Crystal	Symmetry	Case	Theory	Remark	Result
YAgCd	C2/m	-	HSE06 hybrid DFT	doubtful: it relaxed to a cell whose proportions differ from the given one's by over 8%; without LO-TO splitting	highest Γ-point phonon frequency 164 cm⁻¹
ordered Hg0.2Zn0.8Te	R3m	-1% uniaxial strain along [0001]	r2SCAN meta-GGA	-	mean transverse strain ε_trans 0.262 %
Cr2Te2ClI	Pmm2	on the lattice of Cr2Se2ClI	TM	-	density of electronic states g(E) within roughly 0.2 eV on either side of the Fermi level 0.167 states/eV per atom; degree of spin polarisation around EF 77.62 %; maximum spin magnetic moment on a single atom 3.046 μ_B
Ba4Zn2N2AsP	Pm	-	HSE06 hybrid DFT	-	volume 25.6 A^3/atom
KLiCdS2	C2/m	-	SevenNet-0 (machine-learned potential)	-	shear modulus (VRH average) 11.18 GPa; polycrystalline Young's modulus (Hill) 29.52 GPa; Poisson's ratio (Hill) 0.321; isotropic aggregate VP 3.825 km s⁻¹; transverse sound velocity vt of the polycrystalline aggregate 1.965 km s⁻¹; Debye temperature (elastic) 222.5 K
MgZr3N	Pm-3m	-	vdW-DF-cx	-	density of electronic states g(E) within roughly 0.2 eV on either side of the Fermi level 0.483 states/eV per atom; shear modulus (VRH average) 72.05 GPa; polycrystalline Young's modulus (Hill) 183.3 GPa; elastic stiffness c11 233.3 GPa; elastic stiffness c12 84.09 GPa; elastic stiffness c44 70.41 GPa
Ti3VN2	Imma	-	DFT (PBEsol)	-	computed band gap 0.00 eV
B20 RuGe	P2_13	-0.75% uniaxial strain along [001]	r2SCAN meta-GGA	-	ρ_calc 10.09 g/cc; mean nearest-neighbor separation 2.450 Å; smallest first-neighbour distance of ruthenium 2.450 Å; longest Ru–neighbour distance in the first coordination sphere 2.976 Å; mean transverse strain ε_trans 0.284 %
Pt5Au	P-62m	-	SevenNet-l3i5 (machine-learned potential)	-	ΔEf 0.06 eV per atom
Tl2PbMo2O8	R-3m	-	HSE06 hybrid DFT	-	computed band gap 4.29 eV
KNbO3	Amm2	+3% shear strain between [001] and [100]	r2SCAN-L	doubtful	harmonic average of the effective mass of holes over crystal directions 1.706 m₀
C12H12N2Te2	P-1	at 2 GPa	HISS	-	me* 0.81 m₀